Calculated properties

tetragonal ZrFe₄B₂ [P4₂/mnm, #136] | r²SCAN | interband part of Im ε(ω) at a photon energy of 0.5 eV 80 | interband part of Im ε(ω) at a photon energy of 0.75 eV 47 | interband part of Im ε(ω) at a photon energy of 1 eV 39 | interband part of Im ε(ω) at a photon energy of 1.25 eV 32 | interband part of Im ε(ω) at a photon energy of 1.5 eV 30 | interband part of Im ε(ω) at a photon energy of 2 eV 22
orthorhombic ordered SrGa₁.₅Al₂.₅ [Ibam, #72] | r²SCAN | interband part of Im ε(ω) at a photon energy of 0.5 eV 31 | interband part of Im ε(ω) at a photon energy of 0.75 eV 33 | interband part of Im ε(ω) at a photon energy of 1 eV 24 | interband part of Im ε(ω) at a photon energy of 1.25 eV 21 | interband part of Im ε(ω) at a photon energy of 1.5 eV 25 | interband part of Im ε(ω) at a photon energy of 2 eV 32
Zr2CrAl3 [P63/mmc] | r²SCAN | interband part of Im ε(ω) at a photon energy of 3 eV 17 | interband part of Im ε(ω) at a photon energy of 5 eV 8.3
orthorhombic SrY₂AgAu₂In₃ [Amm2, #38] | r²SCAN | interband part of Im ε(ω) at a photon energy of 3 eV 14 | interband part of Im ε(ω) at a photon energy of 5 eV 4.5
tetragonal Sr₂Nb₂O₅N [P4/mmm, #123] | r²SCAN | interband part of Im ε(ω) at a photon energy of 3 eV 0.47 | interband part of Im ε(ω) at a photon energy of 5 eV 3.9
gamma-Au₅Zn₈ | r²SCAN | interband part of Im ε(ω) at a photon energy of 3 eV 14 | interband part of Im ε(ω) at a photon energy of 5 eV 3.4
MgRh4Zn2Ga [P4/mmm] | r²SCAN | interband part of Im ε(ω) at a photon energy of 3 eV 11 | interband part of Im ε(ω) at a photon energy of 5 eV 4.7
TaW2Mo [Imm2] | r²SCAN | interband part of Im ε(ω) at a photon energy of 0.5 eV 47 | interband part of Im ε(ω) at a photon energy of 0.75 eV 35 | interband part of Im ε(ω) at a photon energy of 1 eV 36 | interband part of Im ε(ω) at a photon energy of 1.25 eV 34 | interband part of Im ε(ω) at a photon energy of 1.5 eV 31 | interband part of Im ε(ω) at a photon energy of 2 eV 24
rhombohedral Hf₂Au₂Zn₁₅ [R-3m, #166] | r²SCAN | interband part of Im ε(ω) at a photon energy of 3 eV 23 | interband part of Im ε(ω) at a photon energy of 5 eV 6.8
tetragonal Pt₃Ag₂ [I4/mmm, #139] | r²SCAN | interband part of Im ε(ω) at a photon energy of 0.5 eV 75 | interband part of Im ε(ω) at a photon energy of 0.75 eV 50 | interband part of Im ε(ω) at a photon energy of 1 eV 37 | interband part of Im ε(ω) at a photon energy of 1.25 eV 33 | interband part of Im ε(ω) at a photon energy of 1.5 eV 31 | interband part of Im ε(ω) at a photon energy of 2 eV 19
hexagonal BaIn₂Sb₂ [P6₃/mmc, #194] | r2SCAN+rVV10 | interband part of Im ε(ω) at a photon energy of 0.5 eV 1.6 | interband part of Im ε(ω) at a photon energy of 0.75 eV 1.6 | interband part of Im ε(ω) at a photon energy of 1 eV 1.8 | interband part of Im ε(ω) at a photon energy of 1.25 eV 2.6 | interband part of Im ε(ω) at a photon energy of 1.5 eV 3.9 | interband part of Im ε(ω) at a photon energy of 2 eV 12
monoclinic Y₆Si₂BiSe₃ [C2/m, #12] | r2SCAN+rVV10 | interband part of Im ε(ω) at a photon energy of 0.5 eV 0.78 | interband part of Im ε(ω) at a photon energy of 0.75 eV 0.98 | interband part of Im ε(ω) at a photon energy of 1 eV 4.3 | interband part of Im ε(ω) at a photon energy of 1.25 eV 8.7 | interband part of Im ε(ω) at a photon energy of 1.5 eV 11 | interband part of Im ε(ω) at a photon energy of 2 eV 9.7
cubic YPt₄Au [F-43m, #216] | r²SCAN | interband part of Im ε(ω) at a photon energy of 3 eV 17 | interband part of Im ε(ω) at a photon energy of 5 eV 8.4
tetragonal Mn₂NiPtN [P4/mmm, #123] | r²SCAN | interband part of Im ε(ω) at a photon energy of 0.5 eV 26 | interband part of Im ε(ω) at a photon energy of 0.75 eV 26 | interband part of Im ε(ω) at a photon energy of 1 eV 26 | interband part of Im ε(ω) at a photon energy of 1.25 eV 31 | interband part of Im ε(ω) at a photon energy of 1.5 eV 28 | interband part of Im ε(ω) at a photon energy of 2 eV 20
hexagonal Sc₂CuAl₃ [P6₃/mmc, #194] | r²SCAN | interband part of Im ε(ω) at a photon energy of 0.5 eV 92 | interband part of Im ε(ω) at a photon energy of 0.75 eV 49 | interband part of Im ε(ω) at a photon energy of 1 eV 21 | interband part of Im ε(ω) at a photon energy of 1.25 eV 18 | interband part of Im ε(ω) at a photon energy of 1.5 eV 26 | interband part of Im ε(ω) at a photon energy of 2 eV 19
tetragonal Cu₃Ag [I4/mmm, #139] | r²SCAN | interband part of Im ε(ω) at a photon energy of 0.5 eV 6.1 | interband part of Im ε(ω) at a photon energy of 0.75 eV 1.6 | interband part of Im ε(ω) at a photon energy of 1 eV 0.60 | interband part of Im ε(ω) at a photon energy of 1.25 eV 0.26 | interband part of Im ε(ω) at a photon energy of 1.5 eV 0.14 | interband part of Im ε(ω) at a photon energy of 2 eV 5.5